* Be2Si2P3As (C2): PET-OMAD-S (machine-learned potential) shear modulus (Hill average) 59.40 GPa, Young's modulus (Hill average) 145.8 GPa, Poisson's ratio (Hill average) 0.228, longitudinal speed of sound in a polycrystal 7.553 km/s, transverse speed of sound in a polycrystal 4.485 km/s, elastic Debye temperature 574.9 K